compound  space group  system  theory  remark  result  measured
SrZn5  P6/mmm  (11-21) surface  r²SCAN  -  surface energy 0.91 J/m²  -
monoclinic Tl$_{3}$In$_{5}$S$_{8}$  Cc, monoclinic  -  HSE06  -  calculated band gap 2.09 eV  -
HfSe3  Pbcn  -  rev-vdW-DF2  -  volume 24.2 Å³ per atom  -
TaMoSe  P4/nmm  -  r2SCAN+rVV10  -  volume 18.3 Å³ per atom  -
VMoO5  P4/n  -  r2SCAN+rVV10  -  density 4.22 g/cm³; energy above competing phases 4 meV/atom; cohesive energy 5.94 eV/atom  -
monoclinic Cu$_{3}$GaAl$_{10}$O$_{18}$  C2/m, monoclinic  -  r²SCAN  -  electronic permittivity by r2SCAN 3.83  -
monoclinic GaAlTe$_{3}$  Cm, monoclinic  -  a search for surface states (r2SCAN)  may differ on a face or cut of like energy  calculated part of the gap that surface states fill 0.00 eV; calculated reach of filled surface states into the gap 0.00 eV; calculated reach of empty surface states into the gap 0.00 eV  -
trigonal InGa$_{4}$N$_{5}$  P3m1, trigonal  -  r²SCAN  -  formation energy -0.49 eV per atom  -
K2Ba5Nb8O26  C2/m  -  r²SCAN  -  magnetic moment 0.00 μB per atom  -
orthorhombic SrMgSi  Pnma, orthorhombic  -  r²SCAN  -  magnetic moment 0.00 μB per atom  -
monoclinic Tl$_{2}$Nb$_{4}$O$_{11}$  C2, monoclinic  -  r2SCAN+rVV10  -  magnetic moment 0.00 μB per atom  -
InAl3O6  Pna21  -  r²SCAN  -  binding energy of a hydrogen-like donor 45.1 meV; orbital radius of a hydrogen-like donor 12.8 Å; static permittivity that screens a point charge 12.4  -
trigonal Zn$_{2}$Sb(BO$_{3}$)$_{3}$  P$\bar{3}$c1, trigonal  -  DD-r2SCANH with spin-orbit coupling  -  calculated band gap 4.78 eV  -
orthorhombic perovskite lead zirconate  Pbam, orthorhombic  -  r²SCAN  -  formation energy -2.71 eV per atom  -
PbO  Pcca  -  G₀W₀@r2SCAN (with r2SCAN's spin-orbit coupling added)  -  calculated least direct gap by G0W0 with spin-orbit coupling 2.88 eV; calculated excess of the least direct gap over the band gap by G0W0 with spin-orbit coupling 0.26 eV  -
TlLaGe2O6  C2/c  -  r²SCAN  -  bulk modulus 74 GPa  -
V6Ni20ZnGa  P21/m  -  r²SCAN  -  shear modulus 96 GPa; Young's modulus 252 GPa  -
cubic HfTiW$_{4}$  F$\bar{4}$3m, cubic  (111) surface  r²SCAN  -  surface energy 3.31 J/m²  -
monoclinic Tl$_{2}$YSb$_{4}$O$_{12}$Cl  Cm, monoclinic  -  HSE06  -  calculated band gap 0.93 eV  -
alpha-sodium molybdate  -  -  HSE06  -  calculated least direct gap 6.00 eV; calculated band gap with spin-orbit coupling 5.98 eV  optical gap 4.57 eV (absorption edge from [F(R)hv]^2 plot, UV-Vis diffuse reflectance)
cubic Zr$_{7}$WN$_{8}$  Fm$\bar{3}$m, cubic  -  r²SCAN  -  bulk modulus 275 GPa  -
tetragonal LiMnN  P4/mmm, tetragonal  -  HSE06  -  calculated band gap 0.00 eV  -
monoclinic Zn$_{24}$S$_{23}$  Cm, monoclinic  no spin  r²SCAN  -  formation energy -0.92 eV per atom  -
cubic PbGe$_{53}$  F$\bar{4}$3m, cubic  -  r2SCANh  -  volume 22.9 Å³ per atom  -
MnPt  P4/mmm  -  RPBE  on (101)  potential of zero charge in RPBE -0.05 V; double layer's capacitance in RPBE 18.9 μF/cm²  -
trigonal Ag$_{2}$Hg$_{2}$PdF$_{18}$  P$\bar{3}$, trigonal  -  r²SCAN  -  magnetic moment 0.00 μB per atom  -
monoclinic NaYMnWO$_{6}$  P2$_{1}$, monoclinic  -  HSE06  -  largest atomic moment 4.17 μB; magnetisation 0.00 T; lead of parallel spins over the best other order -5 meV per magnetic atom  -
triclinic Bi$_{2}$Zr$_{6}$O$_{15}$  P$\bar{1}$, triclinic  -  r²SCAN  -  volume 13.1 Å³ per atom  -
orthorhombic BaSrSi$_{2}$N$_{4}$  Cmc2$_{1}$, orthorhombic  (010) surface  r2SCAN+rVV10  -  semilocal electron affinity -1.48 eV; semilocal ionisation energy 1.90 eV  -
Au2SiS3  Cmce  -  r2SCAN+rVV10  -  calculated band gap 2.17 eV  -
hexagonal Hf$_{3}$Zr$_{2}$Pb$_{2}$B$_{8}$  P$\bar{6}$m2, hexagonal  -  r²SCAN  -  formation energy -0.85 eV per atom  -
cubic BaSrZrNbO$_{6}$  F$\bar{4}$3m, cubic  -  r²SCAN  -  density 5.99 g/cm³; energy above competing phases 42 meV/atom; cohesive energy 6.61 eV/atom; states at Fermi level 0.22 per eV per atom  -